Computed values

Q: What does r²SCAN+rVV10 give for Br_Se (site 2 of 4) in MoWNb2Se8 [Pmm2] (1 in 16)?
A: The electronic DOS in a window of about ±0.4 eV centered on the Fermi energy is 0.281 states/eV per atom.

Q: What does PBE+D3(BJ) give for an atomically thin sheet of NbSeTe [P6_3mc] (3 layers)?
A: The cleavage energy Ecl is 0.64 J m⁻².